DFT results

Task: estimate the DFT (r2SCAN) result for orthorhombic Ba2YInO5 (space group Cmc21, #36).
Answer: volume 16.6 Å³/atom

Q: What does r2SCAN+rVV10 give for monoclinic C3H5LiO2 (space group P21/c, #14)?
A: The elastic constant (C11) is 20.9 GPa, the elastic constant (C12) is 9.5 GPa, the elastic constant (C13) is 9.8 GPa, the elastic constant (C22) is 34.3 GPa, the elastic constant (C23) is 10.1 GPa and the elastic constant (C33) is 17.2 GPa.

Q: What does DFT (r2SCAN) give for orthorhombic LaYRh2 (space group Amm2, #38)?
A: The unscreened plasma energy of free electrons is 2.58 eV, the least unscreened plasma energy over polarisations is 2.08 eV, the lowest plasmon is 10.45 eV, the plasmonic quality −ε1/ε2 at 633 nm is 0.01, the sunlight absorbed by an opaque piece is 41 % and the daylight through a 10 nm film is 19 %.

Task: estimate the DFT (r2SCAN) result for La5Rh2Bi (space group I4/mcm).
Answer: electrons per atom (filled shells, La 5d) 2.1, band centre from the Fermi level (filled shells, La 5d) -1.90 eV, electrons per atom (filled shells, La 4f) 0.2, band centre from the Fermi level (filled shells, La 4f) -1.71 eV, electrons per atom (filled shells, Rh 4d) 8.3 and band centre from the Fermi level (filled shells, Rh 4d) -2.53 eV